| crystal | symmetry | case | functional | remark | result | observed |
|---|---|---|---|---|---|---|
| Au1 Cu2 Pd4 Sn1 | Amm2 | - | r2SCAN | - | ρ_calc 11.97 g/cm³; mean NN distance 2.685 Å; cell parameter a 4.512 Å; unit-cell parameter b 5.749 Å; c-axis lattice parameter 9.289 Å; mean nearest-neighbour (NN) distance of copper for a coordination number of 12 2.773 Å | - |
| Ag5Pb2O6 | P-31m | neutral C interstitial, 26-atom cell, from the pure elements | BEEF-vdW | doubtful: it includes the strain energy of another functional's geometry | formation energy 1.78 eV | - |
| La2PdAl6 | P-3m1 | (10-10) surface, 21.0 Å film | r2SCAN+SOC | doubtful: it includes the strain energy of another functional's geometry | surface formation energy 0.95 J m-2 | - |
| Ba1 Ge1 O4 Sr1 | P21/m | - | PBEsol | - | isotropic shear modulus μ (Hill approximation) 20.32 GPa; Hill-averaged Young's modulus 54.50 GPa; Voigt-Reuss-Hill Poisson ratio ν_VRH 0.341 | - |
| Sn5GeSe6 | C2/m | (010) surface, 12.5 Å film | HSE06 | - | calculated bandgap energy 1.12 eV | - |
| Pd4Ag3Te | I4/mmm | neutral Ag vacancy (14-fold site), 32-atom cell, from the pure elements | PBEsol | - | formation energy 1.21 eV | - |
| Ag5 Ba3 | Cmcm | - | PBEsol | - | volume per atom 28.7 Å³/atom | - |
| (100) Co1 Ni4 Pd3 surface | I4/mmm | slab thickness = 5.5 Å | HSE06 | doubtful: the cells may be in different spin or electronic states, so their differences needn't come from the stated change | WF 4.39 eV | - |
| As1 Ga8 N2 P3 Sb2 | C2 | - | r2SCAN | - | average electron effective mass 0.09 m_0 | - |
| (101) As1 Ba1 Sc1 surface | P4/nmm | slab thickness = 11.9 Å | r2SCAN | - | WF 2.27 eV | - |
| Pt14 V1 Zn1 | P4/mmm | Ni on the Pt site (Ni_Pt) (site 1 of 5), 1 out of 28 | r2SCAN | - | substitutional energy -0.38 eV | - |
| (101) Ru3 Si2 W1 surface | P4/mmm | slab thickness = 11.0 Å | r2SCAN+SOC | doubtful: it includes the strain energy of another functional's geometry | surface formation energy 2.84 J m-2 | - |
| O4 Sn1 Zr1 | I41md | - | DD-RSH-CAM | - | calculated bandgap energy 5.19 eV | - |
| D019 WIr3 | - | As on the W site (As_W), 1 out of 6 | MS1 | doubtful: it includes the strain energy of another functional's geometry | substitutional energy 2.27 eV | - |
| (11-20) Al3 As5 B2 surface | R3m | slab thickness = 7.5 Å | PBEsol | - | VBM depth below vacuum 5.17 eV | - |
| (101) B2 C2 Y1 surface | I4/mcm | slab thickness = 8.5 Å | r2SCAN | - | mean NN distance 1.699 Å; film thickness (nucleus to nucleus) 7.078 Å; minimum nearest-neighbour distance 1.406 Å | - |
| O3 Sr1 W1 | Imma | - | LDA | - | DOS within ~0.4 eV of E_F 0.327 states/eV per atom | - |
| ordered PtSe1.2Te0.8 | P-1 | - | LDA | - | DOS within ~0.4 eV of E_F 0.342 states/eV per atom | - |
| Ag1 Al2 Cu3 Ga2 Te8 | C2 | - | PET-OMAD-S (machine-learned potential) | - | compression modulus 52 GPa | - |
| (001) Co4 Ge6 Mn1 surface | I-42m | slab thickness = 12.8 Å | PBEsol | - | magnetic moment 0.42 μB per atom | - |
| MnSbTe | P21/c | - | BEEF-vdW | doubtful: it includes the strain energy of another functional's geometry | formation energy per atom -0.02 eV/atom | - |
| O3 Pt1 Se1 | P21/m | - | r2SCAN+rVV10 | - | ρ_calc 7.375 g/cm³; mean NN distance 1.789 Å; cell parameter a 4.120 Å; unit-cell parameter b 6.807 Å; c-axis lattice parameter 5.175 Å; ∠(a, c) of the conventional cell 92.45 ° | - |
| (001) Cu2 Sc1 Si1 surface | Cmcm | slab thickness = 12.6 Å | r2SCAN | - | DOS within ~0.2 eV of E_F 0.284 states/eV per atom | - |
| (10-10) Co1 Pd1 Sb2 surface | P-3m1 | slab thickness = 10.3 Å | PBEsol | - | DOS within ~0.2 eV of E_F 0.590 states/eV per atom | - |
| MgCd2Hg2Te5 | Cm | Zn substituting for Cd (site 2 of 2), 1 in 6 | PBEsol | - | calculated ε(lowest unoccupied) − ε(highest occupied) 0.091 eV; calculated widest band gap in the vicinity of the Fermi level 0.249 eV | - |
| Fe1 Hf3 N1 | Cmcm | - | SCAN+rVV10 | - | DOS within ~0.4 eV of E_F 0.586 states/eV per atom | - |
| Cd3 S2 Se1 | Pmn21 | Al on the Cd site (Al_Cd) (next to 4 S), 1 out of 12 | optB88-vdW | - | calculated widest band gap in the vicinity of the Fermi level 0.497 eV; calculated ε(lowest unoccupied) − ε(highest occupied) 0.000 eV | - |
| Al1 Au5 Mg1 | P4/mmm | Cu on the Au site (Cu_Au) (12-fold site), 1 out of 20 | r2SCAN | - | cell parameter a 4.218 Å; c-axis lattice parameter 6.925 Å; mean distance between the dopant and its 12 nearest neighbours 2.880 Å; per-atom volume change ΔV/V_0 -1.011 % | - |
| 8H-ZnS | P63mc | F on the S site (F_S) (site 3 of 4), 12.5% F substitution | LDA | - | calculated widest band gap in the vicinity of the Fermi level 0.420 eV; calculated ε(lowest unoccupied) − ε(highest occupied) 0.000 eV | undoped ZnS (8H, P63mc): band gap = 3.83 eV |
| As6 Ga1 In6 P1 | Imm2 | Sn on the In site (Sn_In) (site 4 of 6), 1 out of 12 | LDA | doubtful: it includes the strain energy of another functional's geometry | substitutional energy 0.97 eV | - |
| Cu1 Li1 O4 Sr2 | P4/mmm | - | mBJ | - | calculated ε(lowest unoccupied) − ε(highest occupied) 1.563 eV | - |
| Ti6C2O | P42/mnm | (001) surface, 18.3 Å film | PBEsol | - | WF 3.27 eV | - |